W-Ru-Cu-Al compound WRuCu2Al6 (Amm2, orthorhombic) / PET-OMAD-S (machine-learned potential) / Voigt–Reuss–Hill shear modulus: 43.00 GPa / aggregate Young's modulus Y (VRH): 116.9 GPa / Hill-averaged Poisson ratio: 0.359 / longitudinal acoustic velocity (polycrystalline average): 5.350 km s⁻¹ / vt (polycrystal): 2.508 km s⁻¹ / Debye temperature from elastic wave velocities: 349.2 K
NiPd5Si3 (Amm2) / DFT-PBEsol (remark: doubtful) / Voigt–Reuss–Hill shear modulus: 45.21 GPa / aggregate Young's modulus Y (VRH): 126.0 GPa / Hill-averaged Poisson ratio: 0.394 / longitudinal acoustic velocity (polycrystalline average): 5.279 km s⁻¹ / vt (polycrystal): 2.210 km s⁻¹ / Debye temperature from elastic wave velocities: 312.9 K
ordered Hf0.5Zr0.5C (P3m1, trigonal) / DFT-r2SCAN / a-axis length: 3.307 angstrom / length of lattice vector c: 16.20 angstrom
La-Pt-Ga compound La3Pt4Ga4 (Immm, orthorhombic) / DFT-PBEsol / D(E) averaged from about 0.4 eV below to about 0.4 eV above EF: 0.695 states/eV per atom / Voigt–Reuss–Hill shear modulus: 30.97 GPa / aggregate Young's modulus Y (VRH): 84.89 GPa / ω_max(Γ) of the simulation cell: 232.9 cm-1 / Hill-averaged Poisson ratio: 0.371 / longitudinal acoustic velocity (polycrystalline average): 3.736 km s⁻¹
Ni-Au-Cu-Sn compound Ni6AuCu2Sn3 (I4/mmm, tetragonal), neutral Sn on the Cu site (SnCu), 24-atom supercell, referenced to the pure elements / r2SCAN+rVV10 / ΔEf: 0.84 eV
manganese tin nitride Mn3SnN (Cmcm, orthorhombic) / BEEF-vdW / net magnetic moment μ: 1.28 μB/atom [experiment: Mn3SnN (perovskite, Pm-3m): saturation moment per atom = 0.396 μB (ferromagnetic, per Mn atom)]
Ga2AlBAs4 (P-42m, tetragonal), Ge-on-Al substitution (GeAl), on 1 of 8 sublattice sites / DFT-r2SCAN / a-axis length: 5.479 angstrom / length of lattice vector c: 5.434 angstrom / avg. dopant–NN distance (4 neighbors): 2.458 angstrom / volumetric strain based on volume per atom: 0.447 %
Ba-Pd compound BaPd5 (P6/mmm, hexagonal), Zn-on-Pd substitution (ZnPd) (8-fold site), on 1 of 30 sublattice sites / GAM (remark: doubtful: it includes the strain energy of another functional's geometry) / substitution energy: -1.01 eV
Hf-Mo-Al compound Hf6MoAl (I4/mmm, tetragonal) / DFT-PBEsol / elastic stiffness c33: 157.6 GPa / elastic stiffness c44: 83.27 GPa / Hill-averaged Poisson ratio: 0.308 / longitudinal acoustic velocity (polycrystalline average): 3.983 km s⁻¹ / vt (polycrystal): 2.097 km s⁻¹ / Debye temperature from elastic wave velocities: 258.2 K
calcium silver bismuth selenide Ca2AgBiSe4 (P2/m, monoclinic), neutral vacancy on the Ca sublattice (VCa) (site 2 of 2), supercell size: 32 atoms / DFT-PBEsol (remark: doubtful: the moment doesn't fit the electron count, so bands are partly filled on this k-mesh) / total magnetization of the cell: 0.606 μB / maximum local spin moment: 0.063 μB
K2TiBrCl5 (I4mm) / DFT-r2SCAN / calculated band-gap energy: 2.09 eV
platinum telluride PtTe2 (P-3m1, trigonal), Nb-on-Pt substitution (NbPt), Nb doping level: 16.7% / MS0 / D(E) averaged from about 0.4 eV below to about 0.4 eV above EF: 0.347 states/eV per atom